DFT results

crystal, symmetry, case, functional, "Mn K-edge E_0 (first inflection, FCH) [eV]", Mn K-edge first-peak energy with a full core hole [eV], absorption cross-section at the first Mn K-edge peak with a full core hole [Mb], position of the most intense feature in the manganese K-edge spectrum calculated with a full 1s hole [eV]
Mn1 O48 Sc23 Y8, "P1, #1", "element: Mn, hole: whole", "r2SCAN, with a whole hole", 6552.9, 6560.0, 0.0553, 6560.0